compound	symmetry	theory	result
Ti5Pt2C3	R-3m	DFT (r2SCAN)	resistivity times mean free path along worst axis 17.9 ×10⁻¹⁶ Ω m²
CaLa3C	P21/c	DFT (r2SCAN)	resistivity times mean free path along worst axis 74.6 ×10⁻¹⁶ Ω m²; spin polarisation of current 56 %